Simulation summary

Within r²SCAN+rVV10, a rearranged form of bare β-Ga2O3(010), after adsorbing 10.2 HCl per nm² (1.37 nm² cell) (remark: a rebuilt layer, which a real surface needn't reach; from a provisional projection) is found to have a mean ICOHP of the intact back bonds to O after the modification (surface Ga bonded to 1 Cl of the added atoms) of -4.61 eV.